First-principles data

Compound, Symmetry, Method, Result
Mg6Pt5Ag, "P2/m, no. 10", PBEsol, density of states within about 0.4 eV of the Fermi level 0.245 states/eV per atom; shear modulus (Hill average) 61.02 GPa; Young's modulus (Hill average) 157.3 GPa; Poisson's ratio (Hill average) 0.289; longitudinal speed of sound in a polycrystal 4.350 km/s; transverse speed of sound in a polycrystal 2.370 km/s
Mg2NiAg, "Fm-3m, no. 225", LDA (VWN), density of states within about 0.4 eV of the Fermi level 0.422 states/eV per atom